DFT results

Compound  Space group  Case  Method  Remark  Result
Ni2Al3  P-3m1  dissolved Mg, rich limits set by the pure elements or spontaneous vacancies, ignoring other compounds  r²SCAN  this method missed its lab check; this route is in doubt  equilibrium activation energy for diffusion by the Ni vacancy mechanism, relative to its most stable site (Ni-rich limit) 6.64 eV; activation energy for Al-vacancy-mediated diffusion at equilibrium under Ni-rich conditions, referenced to the most stable site 2.91 eV; activation energy for Ni-vacancy-mediated diffusion at equilibrium under Al-rich conditions, referenced to the most stable site 2.43 eV; equilibrium activation energy for diffusion by the Al vacancy mechanism, relative to its most stable site (Al-rich limit) 4.02 eV
NiAl  Pm-3m  dissolved V, rich limits set by the pure elements or spontaneous vacancies, ignoring other compounds  optB86b-vdW on r2SCAN geometries  the same calculation in r2SCAN missed its lab check; this route is in doubt  equilibrium activation energy for diffusion by the Ni vacancy mechanism, relative to its most stable site (Ni-rich limit) 5.36 eV; activation energy for Ni-vacancy-mediated diffusion at equilibrium under Al-rich conditions, referenced to the most stable site 2.46 eV
Ni₂Si (dinickel silicide)  Pnma  Be impurity, rich limits from the elemental reference phases or the onset of spontaneous vacancy formation, neglecting secondary compound phases  RPBE on r2SCAN geometries  the same calculation in r2SCAN missed its lab check  equilibrium activation energy for diffusion by the Ni vacancy mechanism, relative to its most stable site (Ni-rich limit) 4.02 eV; activation energy for Ni-vacancy-mediated diffusion at equilibrium under Si-rich conditions, referenced to the most stable site 1.22 eV